First-principles data

solid C4H9F3Ge (SMILES [CH3][Ge]([CH3])([CH3])[C](F)(F)F), molecular crystal, space group P21/m, 2 formula units per primitive cell, hypothetical packing copied from the Si analogue by r2SCAN+rVV10//rev-vdW-DF2 (remark: the same calculation in rev-vdW-DF2 missed its lab check on differences between like compounds) => static-lattice sublimation energy 58.5 kJ/mol, molar enthalpy of sublimation at T = 298 K 53.1 kJ/mol
solid W(C20H30Si)H2 (C20H30Si has SMILES Cc1c(C)c(C)[c-]([Si](C)(C)[c-]2c(C)c(C)c(C)c2C)c1C), molecular crystal, space group P-1, 4 formula units per primitive cell by r2SCAN+rVV10//rev-vdW-DF2 (remark: the same calculation in rev-vdW-DF2 missed its lab check on differences between like compounds) => static-lattice sublimation energy 135.8 kJ/mol, heat of sublimation at 298 K (approximated as static energy − 2RT) 130.8 kJ/mol
solid Mg(tmeda)(hfac)2, molecular crystal, space group C2/c, 2 formula units per primitive cell by r2SCAN+rVV10//rev-vdW-DF2 (remark: the same calculation in rev-vdW-DF2 missed its lab check on differences between like compounds) => static-lattice sublimation energy 140.6 kJ/mol, heat of sublimation at 298 K (approximated as static energy − 2RT) 135.6 kJ/mol
solid Ru(C10H14)(C10H8) (C10H14 has SMILES CC1=CCC2C=CCC1C2, C10H8 has SMILES c1ccc2ccccc2c1), molecular crystal, space group P21/c, 4 formula units per primitive cell by r2SCAN+rVV10//rev-vdW-DF2 (remark: the same calculation in rev-vdW-DF2 missed its lab check on differences between like compounds) => static-lattice sublimation energy 136.0 kJ/mol, heat of sublimation at 298 K (approximated as static energy − 2RT) 131.0 kJ/mol
volatilization of 2 formula units of crystalline VF5 as one V2F10 molecule, chain structure, space group Pnma, 8 formula units per primitive cell by r2SCAN+rVV10//rev-vdW-DF2 (remark: the same calculation in rev-vdW-DF2 missed its lab check on differences between like compounds) => static-lattice sublimation energy 84.1 kJ/mol, heat of sublimation at 298 K (approximated as static energy − 2RT) 79.1 kJ/mol
sublimation In2(C6H14NO)2(Me)4(s) → In2(C6H14NO)2(Me)4(g) (C6H14NO has SMILES CNCC(C)(C)C[O-]), molecular crystal, space group P21/c, 2 formula units per primitive cell, hypothetical packing copied from the Al analogue by PBE0-D4//rev-vdW-DF2 (remark: the same calculation in rev-vdW-DF2 missed its lab check on differences between like compounds) => static-lattice sublimation energy 121.2 kJ/mol, heat of sublimation at 298 K (approximated as static energy − 2RT) 116.3 kJ/mol, D4 term of the sublimation energy excluding zero-point and thermal effects 126.8 kJ/mol
sublimation 2 Al(C7H18N2)H3(s) → Al2C14H42N4(g) (C7H18N2 has SMILES CN(C)CCCN(C)C), chain structure, space group Pbca, 8 formula units per primitive cell by r2SCAN-D4//rev-vdW-DF2 (remark: the same calculation in rev-vdW-DF2 missed its lab check on differences between like compounds) => static-lattice sublimation energy 157.5 kJ/mol, heat of sublimation at 298 K (approximated as static energy − 2RT) 152.6 kJ/mol
solid Ru(C14H15)(C5Me5) (C14H15 has SMILES Cc1c2c(c(C)[c-]3cccc13)CCC2), molecular crystal, space group P-1, 2 formula units per primitive cell by r2SCAN-D4//rev-vdW-DF2 (remark: the same calculation in rev-vdW-DF2 missed its lab check on differences between like compounds) => static-lattice sublimation energy 120.9 kJ/mol, heat of sublimation at 298 K (approximated as static energy − 2RT) 115.9 kJ/mol, D4 term of the sublimation energy excluding zero-point and thermal effects 85.5 kJ/mol
solid Co(C8H12P)(C8H12) (C8H12P has SMILES Cc1[p-]c(C)c(C)c1C, C8H12 has SMILES CC1=C(C)C(C)=C1C), molecular crystal, space group P21/c, 4 formula units per primitive cell by PBE0-D4//rev-vdW-DF2 (remark: the same calculation in rev-vdW-DF2 missed its lab check on differences between like compounds) => static-lattice sublimation energy 95.8 kJ/mol, heat of sublimation at 298 K (approximated as static energy − 2RT) 90.8 kJ/mol, D4 term of the sublimation energy excluding zero-point and thermal effects 104.0 kJ/mol
solid Zr(C6H7N2)2(NMe2)2 (C6H7N2 has SMILES CN=c1cccc[n-]1), molecular crystal, space group Fdd2, 2 formula units per primitive cell, hypothetical packing copied from the Ti analogue by r2SCAN+rVV10//rev-vdW-DF2 (remark: the same calculation in rev-vdW-DF2 missed its lab check on differences between like compounds) => static-lattice sublimation energy 137.2 kJ/mol, heat of sublimation at 298 K (approximated as static energy − 2RT) 132.3 kJ/mol
solid Cu(C10H11O2)2 (C10H11O2 has SMILES CC(C)c1cccc([O-])c(=O)c1), molecular crystal, space group P21/c, 2 formula units per primitive cell by r2SCAN+rVV10//rev-vdW-DF2 (remark: the same calculation in rev-vdW-DF2 missed its lab check on differences between like compounds) => static-lattice sublimation energy 186.9 kJ/mol, heat of sublimation at 298 K (approximated as static energy − 2RT) 181.9 kJ/mol